With optB88-vdW, we obtain for MgPd3Sc2 (110) [P4/mmm, no. 123] (9.3 Å film) a vacuum work function of 3.99 eV.
Calculations on Cu2Pt3 (10-10) [P-3m1, no. 164] (9.4 Å film) with r2SCAN meta-GGA yield a vacuum work function of 5.07 eV.
With DFT (PBEsol), we obtain for Cu3InSe4 (100) [I-42m, no. 121] (11.2 Å film) a vacuum work function of 5.01 eV.
Calculations on the (100) surface of CoVS3 [P21/m] (17.5 Å film) with r2SCAN+rVV10 yield a vacuum work function of 5.84 eV.
With DFT (PBEsol), we obtain for Ag2CuMg (100) [I4/mmm, no. 139] (6.0 Å film) a vacuum work function of 4.23 eV.
With r2SCAN+SOC, we obtain for AsP2Ta3 (11-20) [P-6m2, no. 187] (9.9 Å film) a vacuum work function of 4.30 eV.
With DFT (PBEsol), we obtain for Cl4Np (110) [I41/amd, no. 141] (8.7 Å film) (remark: doubtful) a vacuum work function of 6.30 eV.
Calculations on a slab model of the (001) surface of Au2Ga5 (about 10 Å thick (on the ordered crystal's own axes), with Ag for the outermost Au) with HISS yield a vacuum work function of 4.33 eV.